First-principles data

## ordered CdS0.25Se0.625Te0.125 in Pm
GGA-PBE results
DOS within ~0.4 eV of E_F: 0.139 states/eV per atom

## Mo3ReS8 in P-6m2, (0001) plane strained biaxially by -3.6%
r²SCAN results
DOS within ~0.4 eV of E_F: 0.204 states/eV per atom